At the HSE12s level, a FeNi₅Pd₂(100) slab (I4/mmm) (7.3 Å film) shows a calculated band gap of 0.00 eV. According to GGA-PBEsol, a molybdenum-for-aluminum substitution (MoAl) in AlCTi₂ MAX phase (P6₃/mmc) (1 in 8) has a density of states within about 0.4 eV of the Fermi level of 0.563 states/eV per atom. At the PET-MAD-S 1.6 (machine-learned potential) level, a neutral silver vacancy (VAg) (next to 2 Ag, 3 Hf and 6 Zn) in AgHfZn (P6̄2m) (27-atom cell, from the pure elements) shows a formation energy of 0.73 eV. According to LDA, Cu₂HgSe₂SiTe₂ (Fmm2) (remark: doubtful: the gap is so narrow that the bands may be crossed or inverted) has a calculated smallest direct gap of 0.094 eV. At the TASK level, a (100)-oriented slab of CsHSe (about 10 Å thick (on the ordered crystal's own axes), with Tl for the outermost Cs) shows an ionization energy of 5.00 eV. According to rev-vdW-DF2, the (010) surface of CdHgSe2 (Cm) (4.3 Å film) has a calculated smallest direct gap of 1.577 eV. At the LDA level, an ordered Cd₀.₇₅Zn₀.₂₅S₀.₅Se₀.₅(010) slab (Amm2) (10.5 Å film) shows an electron affinity of 4.08 eV. According to LDA, a tin-for-gallium substitution (SnGa) in CuGa₂Zr₆ (P31m) (1 in 12) (remark: doubtful: it includes the strain energy of another functional's geometry) has a substitution energy of -0.08 eV.